Simulation summary

Formula & Symmetry & Functional & Electrons per atom (filled shells, Ni 3d) & Band centre from the Fermi level (filled shells, Ni 3d) [eV] & Electrons per atom (filled shells, Cu 3d) & Band centre from the Fermi level (filled shells, Cu 3d) [eV] & Electrons per atom (filled shells, Zn 3d) & Band centre from the Fermi level (filled shells, Zn 3d) [eV] \\
\hline
Ni$_{2}$Cu$_{7}$Zn$_{3}$ & I4/mmm & r2SCAN & 9.0 & -1.48 & 9.8 & -3.20 & 10 & -7.62 \\